Computed values

| Formula | Case | Theory | Remark | Result |
|---|---|---|---|---|
| Mo(N(CH3)2)4 adsorbed on Si-terminated hexagonal MoSi2(10-11) | - | rev-vdW-DF2 | this method missed its lab check on binding energies | G_ads (harmonic), 10 Pa, 200 °C -0.51 eV; G_ads (harmonic), 10 Pa, 300 °C -0.13 eV; G_ads (harmonic), 10 Pa, 400 °C 0.26 eV |
| free-standing HfO2 slab (parent phase: monoclinic P21/c, orientation: (011), cation layers: 8) | with 2 adsorbed H2O per face in a 37 Å² surface unit cell | r²SCAN+rVV10 | not checked against measurements | cation interlayer relaxation Δd_1,2 vs. bulk (counted from the surface inward, top and bottom averaged) 0.9 %; cation interlayer relaxation Δd_2,3 vs. bulk (counted from the surface inward, top and bottom averaged) -0.9 %; cation interlayer relaxation Δd_3,4 vs. bulk (counted from the surface inward, top and bottom averaged) 1.5 %; cation interlayer relaxation Δd_4,5 vs. bulk (counted from the surface inward, top and bottom averaged) -0.1 % |
| beta-SiC | C-site Ni, uncharged | GGA-PBEsol | from a small supercell, whose images affect the defect strongly | Ni–Si distance to the 2 nearest Si neighbors 2.08 Å; Ni–Si distance (3rd to 4th nearest Si atoms) 2.13 Å |
| Rh* on Rh(111) in the presence of 7.9 preadsorbed O* per nm² | A = 1.01 nm² | rev-vdW-DF2 | the layer rearranges into a higher form than its reference, and a lower one may exist; the search may have missed a lower arrangement of the layer | q_ads (Bader) 0.59 e; work-function difference between the surface with and without the adsorbate -0.50 eV; ω_max of the adsorbate (harmonic) 229 1/cm |
| polar orthorhombic (Pca21) ZrO2 with Gd on 6.25% of the cation sites, Ga on 6.25% of the cation sites and compensating vacancies on 3.12% of the O sites | stress-free, one quasi-random Zr28Gd2Ga2O62 cell | HSE06 | not checked against measurements; 4f levels left out | calculated energy gap (counting any defect levels) 5.21 eV |
| amorphous 5:1:6 indium-gallium-zinc oxide | Ga atom (bonded to 4 O at 1.82 to 1.89 Å), defect-free quenched configuration #1 | LAK on r²SCAN geometries | such values missed their lab check; a learned potential made the glass | ⁷¹Ga quadrupolar coupling constant C_Q -20.2 MHz |
| the gas-phase dissociation FeI(CO)3⁺ → FeI(CO)2 + CO⁺ | - | ωB97M-V//ωB97X-D3(BJ) | not checked against measurements; far from the other functionals; a ground state's spin is unsure | reaction energy for dissociation at 0 K 7.28 eV |
| the reaction SiF3I* → SiF3* + I* on Si-terminated NbSi2(10-12) | - | harmonic transition-state theory on rev-vdW-DF2 | this method missed its lab check on barriers | lg(k_fwd/s⁻¹) at 200 °C 11.0; lg(k_fwd/s⁻¹) at 300 °C 11.2; lg(k_fwd/s⁻¹) at 400 °C 11.4; log10 of the backward rate constant in site⁻¹ s⁻¹ at 300 °C and unit coverages -0.5; log10 of the reaction probability per gas-surface collision at 300 °C -2.2 |